With PBEsol on HSE06 geometries, we obtain for the Tc_Zr defect in monoclinic ZrO₂ in P2₁/c, monoclinic (charge +1, spin 1, about C1 symmetry, nucleus: Zr with 7 O at 2.04 to 2.28 Å, 3.43 Å from the atom with the most spin) (remark: not checked against measurements) a ⁹¹Zr quadrupole coupling constant CQ of -23.3 MHz.

With HSE06 hybrid DFT, we obtain for Al on Hf's site next to Ti on Hf's site in HfZrO4 in Pc (polar orthorhombic phase, Hf and Zr in alternate (001) planes, charge 0, spin 1/2, about C1 symmetry, nucleus: Zr with 7 O at 2.01 to 2.28 Å, 2.25 Å from the atom with the most spin) (remark: a lower, rearranged state exists) a ⁹¹Zr quadrupole coupling constant CQ of -36.5 MHz, an electric field gradient asymmetry parameter of 0.83, a Voronoi atomic spin population ρ of -0.008 electrons, a s-orbital spin population in the atom's PAW sphere of -0.001 electrons and a d-orbital spin population in the atom's PAW sphere of -0.006 electrons.